diffusion of the interstitial C along the (211) twin boundary in C11b WSi2 was studied in DFT-PBEsol (remark: not checked against measurements; some host atoms leave their sites in the lowest form), where its segregation energy from the same defect in bulk WSi2 (negative if bound) equals -2.43 eV.